First-principles data

Within HSE06 with spin–orbit coupling, InAs0.6875Sb0.3125/In0.375Ga0.625As0.0625Sb0.9375 on InAs0.6875Sb0.3125(001) is found to have a calculated bandgap of the first layer of 0.073 eV and a calculated bandgap of the second layer of 0.273 eV.